Computed values

Hf0.5Zr0.5O2 (orthorhombic, Pca21, polar) with 6.25% of the anions replaced by Se, fully relaxed, single Hf16Zr16O60Se4 SQS / r2SCAN+rVV10 (remark: not checked against measurements) / average high-frequency dielectric constant ε_∞: 5.53
Hf-doped layered hexagonal Al0.75Sc0.25N with charge-compensating cation vacancies (Hf on 6.25%, vacancies on 2.08% of cation sites), layers held flat, ε_xx = ε_yy = -1% referred to the wurtzite phase's (0001) plane, one SQS realization, Al32Sc12Hf3N48 / r2SCAN+rVV10 (remark: not checked against measurements) / film energy relative to the wurtzite-type film: 254.5 meV per formula unit
ScAl7N8 [Cm], Pt interstitial (Pt_i), ordered alloy, chemical potentials referenced to the elemental phases / rev-vdW-DF2 with HSE06 band edges (remark: a lower state may be missing; not converged with the cell's size; not checked against measurements) / defect formation energy at mid-gap: 5.42 eV / favored charge state for the Fermi level at the gap center: 0.00 e
α-alumina [R-3c], Os-for-Al substitution (OsAl), ground-state configuration in each charge state / DD-r2SCAN (remark: the supercell may bias an open shell's anisotropy; not checked against measurements) / lowest principal value of the force dipole tensor at defect charge q = 0 (positive when it dilates the crystal): 12.7 eV / middle principal value of the elastic dipole tensor P_ij at q = 0 (positive = expands the crystal): 13.5 eV / P_1 in the 0 charge state (elastic dipole principal values ordered P_1 ≥ P_2 ≥ P_3, positive for dilatation of the crystal): 13.5 eV
Si0.5Ge0.5(100)-(2×1), with one H on each dimer atom, then modified (added O: 1.6 per nm²), recoil ejection of SiO2 from the surface, kick along the outward normal to the group SiO2 as a whole with ligands that it shared with its neighbours, which has 1 Si-Si, 1 Si-Ge and 2 O-Si bonds to the surface and whose Si lies 2.70 Å below the highest atom, 1.22 nm² cell at 0 K, one trajectory after a recoil of 13.35 eV, the departing fragment being the kicked atoms with any ligands that hung on them, less any that have broken away / r2SCAN molecular dynamics / backward pull on the departing fragment at 102.41 fs: 0.50 eV/Å / backward pull on the departing fragment at 127.91 fs: 0.06 eV/Å / backward pull on the departing fragment at 160.91 fs: 2.01 eV/Å / backward pull on the departing fragment at 220.91 fs: -0.01 eV/Å / backward pull on the departing fragment at 222.41 fs: 0.00 eV/Å / backward pull on the departing fragment at 223.91 fs: 0.03 eV/Å
β-Ga2O3 (space group C2/m) doped with 6.3×10²⁰ cm⁻³ B substituting for 1.67% of the Ga, periodic supercell, dopant charge state q = 0, site next to 4 O, undoped r2SCAN cell parameters, site point group m, SOC not included / TASK on r2SCAN geometries (remark: not checked against measurements; another form is close in energy, and other methods may prefer it) / v_doped/v_undoped (conduction band velocity, supercell folding corrected, at the filling level for one electron per dopant): 0.99 / spectral weight retained by the unfolded CB at the energy that one electron per dopant would fill it to: 98 % / proportion of conduction-band wavefunction weight on B sites at E_F assuming one electron per dopant: 0.2 % / wavefunction weight of the undoped conduction band on the replaced atom, at the nominal Fermi level for one electron per impurity atom: 0.9 %
the gas-phase dissociation CrCp(CO)2(NO)⁻ → CrCp(CO)2 + NO⁻ / ωB97M-V//ωB97X-D3(BJ) (remark: not checked against measurements; the double hybrid and the other functionals disagree; spin-contaminated) / E_diss at 0 K: 2.78 eV
initially clean InP(110) after adsorption of 12.2 O atoms per nm², in-plane supercell area: 1.47 nm2 / r2SCAN+rVV10 (remark: a rebuilt layer, which a real surface needn't reach; from a provisional projection) / average O–In ICOHP of added O atoms bonded to 1 In and 1 P: -3.75 eV / average O–In bond order (ICOBI) for added O coordinated to 1 In and 1 P: 0.45 / mean O-P ICOHP for added O bonded to 1 In and 1 P: -11.81 eV / mean P–O bond order ICOBI for added O bonded to 1 In and 1 P: 0.98
solid Cr(py)(CO)3, molecular crystal, SG P21/c, 4 f.u./primitive cell / PBE0-D4//rev-vdW-DF2 (remark: the same calculation in rev-vdW-DF2 missed its lab check on differences between like compounds; melting and decomposition are ignored; this method overstates metal-organics' vapor pressures, on average over tenfold) / decimal logarithm of the saturated vapour pressure in Pa at 25 °C: -0.4 / decimal logarithm of the saturated vapour pressure in Pa at 75 °C: 2.0 / decimal logarithm of the saturated vapour pressure in Pa at 125 °C: 3.7 / sublimation temperature at 1 Torr vapor pressure: 352 K
a-GaZnO (Ga:Zn = 1:2), Zn atom (bonded to 4 O; 3.29 Å from the defect) at an O vacancy (charge 0; the missing O was bonded to 4 Zn; nearest metals Zn at 1.5 Å, Zn at 1.6 Å, Zn at 1.9 Å, Zn at 2.2 Å and Zn at 3.1 Å) / HSE06 on r2SCAN geometries (remark: such values missed their lab check; a learned potential made the glass; the sign means little, as η is near 1) / ⁶⁷Zn NQCC (C_Q): 25.7 MHz
a-Si3N4 with 4.3 NH2/nm² and 4.3 NH/nm², etch step (*N)2(*NH)SiF + HF(g) → (*N)(*NH)SiF2 + *NH (HF breaking the Si-N back bond (to *N), with a neighbouring group of the surface as the proton's relay), 1.16 nm² slab cell, reaction at the Si with starting bonds of 1.61 Å to F and 1.70, 1.78 and 1.82 Å to N, of which the 1.82 Å one is cleaved / HSE06-D3(BJ)//r2SCAN+rVV10 (remark: not checked against measurements; one patch of a glass that a learned potential made; one site of one small amorphous model; the surface is metastable, as it has a lower form) / reactant adsorption energy (negative if bound): -0.64 eV / ΔE_r for the best of the sites examined (separated reactants to product): -2.11 eV
wurtzite AlN [P63mc], Be on Al's site next to a vacancy of N, charge +1, spin 1/2, about Cs symmetry, nucleus: Al with 4 N at 1.88 to 1.91 Å, 3.0 Å from the atom with the most spin, mean of 2 alike / DD-PBE0 on HSE06 geometries (remark: the sign means little, as η is near 1) / ²⁷Al C_Q: -2.72 MHz
amorphous InGaZnO_x (In/Ga/Zn molar ratio 2/1/2), Zn atom (with a share of the trapped electrons; neighbours O at 2.05, 2.07 and 2.13 Å; nearest metal Ga at 2.46 Å; 1.16 Å from the defect) at an O vacancy (charge 0; the missing O was bonded to 1 Ga and 3 Zn; nearest metals Zn at 1.2 Å, Ga at 1.9 Å, Zn at 2.3 Å, Zn at 2.6 Å and Zn at 3.6 Å) / LAK ΔSCF on r2SCAN geometries (remark: not checked against measurements; a learned potential made the glass) / Zn 2p binding energy relative to the average for zinc in the defect-free film: 0.24 eV
hexagonal lanthanum oxide [P-3m1], Ge-for-La substitution (GeLa), charge 0, spin 1/2, about C3v symmetry, nucleus: Ge with 4 O at 1.89 to 1.93 Å, part of the defect and with the most spin / DD-PBE0 on HSE06 geometries (remark: this charge is never the stable one; the isotropic part lacks core polarization) / a_iso(⁷³Ge): -706 MHz / uniaxial part (A∥ − A_iso)/2 of the Ge-73 hyperfine tensor: -12.3 MHz
a-GaZnO (Ga:Zn = 5:1), O atom (bonded to 2 Ga and 1 Zn at 1.83 to 2.00 Å) (the higher in coupling of 2 such), defect-free, melt-quenched sample 5 / r2SCAN (remark: such values missed their lab check; a learned potential made the glass) / nuclear quadrupole coupling constant C_Q of ¹⁷O: 6.30 MHz / η (EFG): 0.35
Mo(110) with no preadsorbed species, band of the in-plane vibration of H bonded to three Mo (mixed with the up-and-down vibration of H bonded to three Mo; the higher in wavenumber of 2 such; one mode per cell) at the reacting site after the step Et* → CH2=CH2* + H* (earlier: Et is adsorbed alone), slab model with a cell area of 1.1 nm² / r2SCAN+rVV10 (remark: such values missed their lab check in r2SCAN+rVV10; the product may have lower forms) / harmonic wavenumber: 856 cm^-1 / harmonic frequency of the deuterated isotopologue (D replacing H): 606 cm^-1